Calculated properties

Calculations on Al3 P1 Sb2 in I-4m2 (-0.5% equibiaxial strain in (110)) with PBEsol yield an energy relative to the unstrained cell of 0.397 meV/atom and a mean in-plane stress, positive in tension of -0.466 GPa.
Calculations on Cd1 Ga2 O6 Sn1 in P-3m1 with TASK yield a hole mass (harmonic mean over directions) of 1.583 m_e.
Calculations on As1 B4 P3 in Cm with r2SCAN yield a density of 3.605 g/cm³, a mean distance to the nearest neighbour of 1.971 Å, a lattice constant a of 12.10 Å, a lattice constant b of 3.234 Å, a lattice constant c of 5.602 Å and a β of the conventional cell of 117.5 °.
With PBEsol, we obtain for Mg2LaTaO6 in P21/c (remark: doubtful) a mean electron effective mass of 1.56 m_e.